Simulation summary

Compound, Symmetry, Case, Functional, Remark, Result
hexagonal Lu4SnC2Sb, "P-6m2, #187", using the Sc4SnC2Sb cell parameters, PET-OMAD-S (machine-learned potential), without LO-TO splitting, maximum zone-center phonon frequency (no LO-TO splitting) 541 cm^-1
trigonal Sc3LuO6, "P3m1, #156", -, MACE-MPA-0 (machine-learned potential), -, C11 277.7 GPa; C12 147.9 GPa; C13 112.2 GPa; C33 198.1 GPa; C44 91.54 GPa
BaCaPd4Zn4, Cmmm, -, DFT (PBEsol), -, E_form -0.47 eV atom⁻¹
monoclinic ordered AuAlS0.5Te0.5Se, "C2, #5", -, r2SCAN meta-GGA, -, average electron effective mass 0.24 mₑ
trigonal MgCdHg4Te6, "P3m1, #156", +0.5% (0001) biaxial strain, r2SCAN meta-GGA, -, minimum optical phonon frequency ω_min at the Γ point (imaginary modes negative) 14.97 cm^-1
tetragonal YNb2Ni2, "I4/mmm, #139", -, RPA@r2SCAN, -, E_form -0.04 eV atom⁻¹
LaAgOSe, P4/nmm, +2% uniaxial strain along [001], HSE06 hybrid DFT, -, theoretical minimum vertical band gap 2.145 eV; energy difference ΔE with respect to the unstrained lattice 1.586 meV per atom; applied uniaxial stress (σ > 0 for tension) 1.282 GPa
hexagonal CoWN2, "P6_3mc, #186", -, DFT-LDA, not the ground state, electronic density of states near the Fermi level (within about 0.2 eV) 0.664 states/eV per atom; spin polarization ratio near the Fermi energy -44.17 %; largest local spin magnetic moment μ_spin 0.723 Bohr magnetons
hexagonal Gd2O3, P-3m1, -2.4% biaxial strain in the (10-10) plane, HSE06 hybrid DFT, -, largest local spin magnetic moment μ_spin 6.921 Bohr magnetons; energy difference ΔE with respect to the unstrained lattice 7.077 meV per atom; avg. in-plane stress (+ = tension) -3.395 GPa
trigonal Cd3Zn3S2Se4, "P3m1, #156", under uniaxial strain of +1.6% in the [1-100] direction, HSE06 hybrid DFT, -, average lateral strain -0.498 %
Ba2Bi2O2Te3, C2/m, -, r2SCAN meta-GGA, doubtful, average electron effective mass 0.28 mₑ
Li4CuNBrCl, Imm2, +0.5% biaxial strain in the (010) plane, PET-OMat-S+D3(BJ) (machine-learned potential), -, energy difference ΔE with respect to the unstrained lattice 0.363 meV per atom; avg. in-plane stress (+ = tension) 0.712 GPa